Calculated properties

Formula	Space group	System	Method	Result
La2Ga3Si	Fmmm	-	r2SCAN meta-GGA	average volume per atom 23.1 Å^3/atom
intermetallic ScZr$_{2}$Ru	#44	-	r2SCAN meta-GGA	mean atoms-in-molecules (AIM) charge on Sc 1.21 e; mean atoms-in-molecules (AIM) charge on Zr 0.61 e; mean atoms-in-molecules (AIM) charge on Ru -2.43 e
Ba$_{6}$PTe$_{2}$I$_{3}$	#12	-	r²SCAN+rVV10	d$_{NN}$(Ba–P) 3.18 Å; d$_{NN}$(Ba–Te) 3.41 Å; d$_{NN}$(Ba–I) 3.53 Å
Pr$_{2}$SiO$_{4}$(CN$_{2}$)	#2	-	r2SCAN meta-GGA	bulk modulus K 101 GPa
intermetallic Cr$_{2}$RuIr$_{5}$	#38	-	r2SCAN meta-GGA	mean Cr Bader volume 8.8 Å^3; mean Ru Bader volume 13.5 Å^3; mean Ir Bader volume 15.5 Å^3
BiMnTeO$_{6}$	#14	-	r²SCAN+U	m*$_{h}$,∥c 4.0 m_e; effective hole mass parallel to b 6.2 m_e; a-axis hole mass m$_{h}$,a 7.7 m_e
SrSbF	#11	Sb-121 Moessbauer spectrometry	r²SCAN+rVV10	antimony isomer shift referenced to InSb -1.11 mm/s; Mössbauer quadrupole coupling of antimony 20.42 mm/s; EFG tensor eigenvalue V$_{zz}$ for Sb -46.6 ×10²¹ V/m²; EFG asymmetry (Sb) 0.10
calcium lead manganese selenide CaPbMnSe$_{3}$	#63	-	r²SCAN+rVV10	6s-projected electron count per Pb site in the occupied bands 2.0; band center ε_6s − E$_{VBM}$ of occupied Pb states -7.29 eV; 6p-projected electron count per Pb site in the occupied bands 1.5; 3d-projected electron count per Mn site in the occupied bands 5.4; band center ε_3d − E$_{VBM}$ of occupied Mn states -2.47 eV; 4p-projected electron count per Se site in the occupied bands 5.0